Simulation summary

We ran RPBE//rev-vdW-DF2 on BNB adsorbed on Ir(111) (remark: the same calculation in rev-vdW-DF2 missed its lab check) and found that its formation energy (against BH3(g), NH3(g) and H2(g)) is -2.09 eV.
We ran r2SCAN+rVV10//rev-vdW-DF2 on atomic C adsorbed on Si/Ti-terminated C54-TiSi2(131) (axes a < b < c) (remark: the same calculation in rev-vdW-DF2 missed its lab check; the surface itself rearranges) and found that its formation energy (against CH4(g) and H2(g)) is 1.87 eV.
We ran RPBE//rev-vdW-DF2 on Ru(dmpd) adsorbed on Ru(0001) (dmpd: 2,4-dimethylpentadienyl) (remark: the same calculation in rev-vdW-DF2 missed its lab check) and found that its formation energy (against Ru(s), CH4(g) and H2(g)) is 8.16 eV.
We ran r2SCAN+rVV10//rev-vdW-DF2 on OH adsorbed on Mo(110) precovered with 8.0 O per nm² (1.12 nm² cell) (remark: the same calculation in rev-vdW-DF2 missed its lab check on clean surfaces) and found that its formation energy (against H2O(g) and H2(g)) is -1.34 eV and its change in adsorption energy from the clean surface (positive if weaker) is 0.22 eV.
When holes self-trapped as a peroxide in the +2 charge state in amorphous indium gallium oxide (In:Ga atomic ratio 1:2) (on atoms within a few Å of an O site at the VBM, initial O–Ga bond lengths 1.84, 1.87 and 1.89 Å, EF at the CBM, relative to the pristine film) is calculated with DFT-r2SCAN (remark: a learned potential made the glass; not checked against measurements, and a related check on crystals missed; one site in one model), the formation energy (charge +2) is 3.63 eV.
We ran DFT-r2SCAN on interstitial O near the interface of amorphous Al2O3 on amorphous InGa3Zn2O8 (1.2 Å into the amorphous Al2O3 from interface 2, bonded to 1 Ga + 1 O + 1 Zn at charge +2, bonded to 2 Al + 1 Zn at charge -2, Fermi level at the VBM of amorphous InGa3Zn2O8, against O2 molecules) (remark: one site in one model; not converged with the cell's size; not checked against measurements) and found that its formation energy (charge 0) is 0.47 eV.
We ran DFT-HSE06 on N-doped amorphous In-Zn-O (one N_O, In:Zn = 1:5) (on a fourfold O site with Zn (2.08, 2.08 Å) and In (2.20, 2.31 Å) neighbors in the pristine host, Fermi energy at the conduction band edge, with respect to ½N2 and ½O2) (remark: a learned potential made the glass; not checked against measurements, and a related check on crystals missed; a single hole may be bound too weakly; one site in one model) and found that its formation energy (charge 0) is 4.69 eV.
When C2 on N-terminated ε-TaN(10-11) is calculated with r2SCAN+rVV10//rev-vdW-DF2 (remark: the same calculation in rev-vdW-DF2 missed its lab check), the formation energy (against CH4(g) and H2(g)) is 2.63 eV.